Computed values

Crystal & System & Method & Remark & ΔE_B(Be 1s) relative to Be_B (q = -1) [eV] \\
\hline
cubic BN & H-Be pair (H_i–Be_B), charge 0, atom: Be with 1 H at 1.40 Å and 3 N at 1.56 to 1.63 Å, part of the defect & r²SCAN ΔSCF & such values missed their lab check, which had only other elements & 2.02 \\